Computed values

* CdPdCl6 (space group C2, no. 5): r2SCAN+rVV10 reaction energy for Cl2 evolution 0.85 eV per molecule, first-stage gravimetric Cl2 release capacity 8.2 %